Within r²SCAN, SnSi$_{4}$C (space group No. 156) is found to have an a-axis length of 3.722 Å, a c-axis lattice parameter of 9.391 Å, a ρ of 3.583 g/cc, an average nearest-neighbour interatomic distance of 2.189 Å, a minimum distance from Si to its nearest neighbors of 1.908 Å and a longest Si–neighbour distance in the first coordination sphere of 2.567 Å.
Within GGA-PBE, InGaAlN$_{3}$ (space group No. 156) is found to have an a-axis length of 3.292 Å, a c-axis lattice parameter of 8.160 Å, a ρ of 5.498 g/cc, an average nearest-neighbour interatomic distance of 1.967 Å, a minimum distance from Ga to its nearest neighbors of 1.976 Å and a longest Ga–neighbour distance in the first coordination sphere of 2.007 Å.
Y2TaNbO8 (space group P2) (at 12 GPa) was studied in r²SCAN, where its a-axis length equals 5.034 Å, its b lattice parameter equals 5.273 Å, its c-axis lattice parameter equals 5.211 Å, its ρ equals 6.991 g/cc, its average nearest-neighbour interatomic distance equals 1.953 Å and its minimum distance from Nb to its nearest neighbors equals 1.843 Å.
TiSeTe (space group P-6m2) (+3% biaxial strain in the (0001) plane) was studied in rev-vdW-DF2, where its a-axis length equals 3.690 Å, its c-axis lattice parameter equals 12.87 Å, its ρ equals 5.569 g/cc, its average nearest-neighbour interatomic distance equals 2.709 Å, its minimum distance from Ti to its nearest neighbors equals 2.638 Å and its longest Ti–neighbour distance in the first coordination sphere equals 2.780 Å. Experiment gives unstrained TiSeTe (CdI2 type, P-3m1) a density of 5.79 g/cm³ (X-ray diffraction).